Calculated properties

When a freestanding (11-20)-oriented film of wurtzite ZnO (P63mc, 10 cation layers thick) (at -2% biaxial strain, bare) is calculated with r2SCAN+rVV10 (remark: not checked against measurements; the k-mesh can miss a band edge), the two-surface average ionization energy (IE) is 6.20 eV, the E_vac − E_CBM averaged over both faces is 4.75 eV and the calculated bandgap (counting any surface states) is 1.44 eV.
We ran r2SCAN+rVV10 on a freestanding HfO2 membrane with (111) faces and 8 cation layers, derived from the polar oIII polymorph (Pca2_1) (polar axis c, with 4 × (O replaced by 2 F) on each face per 45 Å² cell) (remark: the same calculation in HSE06 missed its lab check; the k-mesh can miss a band edge) and found that its bulk-referenced ionization potential of the positively polarized surface is 7.81 eV and its ionisation energy I from bulk Ev at the surface with negative bound charge is 10.16 eV.
We ran r2SCAN+rVV10 on a freestanding ZrO2 membrane with (111) faces and 10 cation layers, derived from the polar oIII polymorph (Pca2_1) (polar axis c, with 1 × (OH⁻ added on the positive face and H⁺ added on the negative face) per 46 Å² cell) (remark: the same calculation in HSE06 missed its lab check; sensitive to the arrangement of H; the k-mesh can miss a band edge) and found that its bulk-referenced ionization potential of the positively polarized surface is 6.96 eV and its ionisation energy I from bulk Ev at the surface with negative bound charge is 6.34 eV.
When a freestanding Hf0.5Zr0.5O2 membrane with (111) faces and 5 cation layers, derived from the polar oIII polymorph (Pca2_1) (polar axis c, Hf and Zr in alternate planes, with 1 × (O replaced by 2 Cl) on each face per 45 Å² cell) is calculated with r2SCAN+rVV10 (remark: not checked against measurements; it may have no barrier to the lower form; only metastable; the k-mesh can miss a band edge), the ionization potential E_vac − E_VBM at the positively polarized surface is 5.72 eV, the ionization potential (IP) of the negative polar face is 7.93 eV, the EA (positive polar face) is 3.14 eV, the electron affinity E_vac − EC on the side with negative bound polarization charge is 5.35 eV and the calculated bandgap (counting any surface states) is 2.58 eV.
We ran r2SCAN+rVV10 on a substrate-free TiO2 film (tetragonal rutile, P42/mnm) with (100) orientation and 6 layers of cations (2×2 cell, with 5 H2O taken up on each face per 54 Å² cell) (remark: the same calculation in HSE06 missed its lab check; some molecules are loosely bound and turn easily; sensitive to the arrangement of H; the k-mesh can miss a band edge) and found that its bulk-referenced ionization potential (average of the two surfaces) is 6.30 eV.
We ran r2SCAN+rVV10 on a substrate-free GeO2 film (tetragonal rutile, P42/mnm) with (101) orientation and 6 layers of cations (2×1 cell, with 2 HCl taken up on each face per 46 Å² cell) (remark: not checked against measurements; sensitive to the arrangement of H; the k-mesh can miss a band edge) and found that its two-surface average ionization energy (IE) is 8.04 eV, its E_vac − E_CBM averaged over both faces is 5.58 eV and its calculated bandgap (counting any surface states) is 2.47 eV.
We ran r2SCAN+rVV10 on the 5-cation-layer α-Al2O3(01-12) slab (corundum, R-3c) in vacuum (indexed on a 4.8 × 4.8 × 13.0 Å cell, bare) (remark: the same calculation in HSE06 missed its lab check; the k-mesh can miss a band edge) and found that its ionization energy from the bulk VBM at the surface with the higher vacuum level is 9.10 eV and its ionization energy (IE) from the bulk VBM to the lower of the two faces' vacuum levels is 7.23 eV.
When the 3-cation-layer α-Ga2O3(01-12) slab (corundum, R-3c) in vacuum (indexed on a 5.0 × 5.0 × 13.4 Å cell, bare) is calculated with r2SCAN+rVV10 (remark: the same calculation in HSE06 missed its lab check; the k-mesh can miss a band edge), the ionization energy from the bulk VBM at the surface with the higher vacuum level is 8.57 eV and the ionization energy (IE) from the bulk VBM to the lower of the two faces' vacuum levels is 7.18 eV.